[In(HO<sub>2</sub>)<sub>2</sub>(H<sub>2</sub>O)<sub>5</sub>]⁺ dissolved in water, capped octahedral, singlet, ligand bound by 2 O, protonated at O ×2; ligand, in any protonation state: peroxide
functional: ωB97M-V/SMD//B3LYP-D4 with no outer waters
lowest Wiberg bond order from In to the ligand's O: 0.48
highest Wiberg bond order from In to the ligand's O: 0.49
smallest In–O(water) Wiberg bond index (WBI): 0.20
largest Wiberg index between indium and any aqua ligand: 0.27